{"formula": "orthorhombic Li2RuO3", "sg": "Immm", "xc": "DFT (PBEsol)", "magnetic moment per atom [Bohr magnetons per atom]": 0.10}